Simulation summary

Within a mean-field microkinetic model on RPBE//rev-vdW-DF2 (worse than guessing on published processes), thermal atomic layer deposition of Ru on Ru(10-15) from RuO$_{4}$ and CH$_{3}$OH, with RuO$_{4}$ dosed first (doses: 10 Pa for 2 s then 100 Pa for 10 s, with 5 s purges) (remark: this model missed its lab check; every site acts as a step edge in the model; no growth of Ru; that may be false, as this functional puts deposition too far uphill) is found to have a net Ru growth per cycle at 100 °C of 0.00 atoms/nm² and a net Ru growth per cycle at 200 °C of -0.14 atoms/nm².